* α-cristobalite SiO2(101) with a single-silanol surface concentration of 4.9 × 10¹⁴ cm⁻², reaction O-H* + GeH4 → O-GeH3* + H2 (first ligand exchange), 1.63 nm² cell: rev-vdW-DF2//r2SCAN+rVV10 (remark: not checked against measurements) energy of adsorption of the unreacted species (exothermic taken as negative) -0.20 eV, E(separated products) − E(separated reactants) -0.22 eV, reaction energy ΔE from non-interacting reactants to adsorbed products, desorption not included -0.27 eV, desorption energy of the gas-phase product 0.05 eV
* (0001) face of beta-Si3N4 bearing 6.0 NH2 and 6.0 NH species per square nanometre, C atom (in a molecule with no bond to the surface; bonded to 4 C; one of 2 alike) of intact adsorbed 2,2,6,6-tetramethyl-3,5-heptanedione (enol), coverage 0.67 per nm²: HSE06 ΔSCF on r2SCAN+rVV10 geometries (remark: not checked against measurements) core-level C 1s binding-energy shift (relative to C bonded to 4 C in gaseous Hthd, a mean over 2 such atoms) -0.90 eV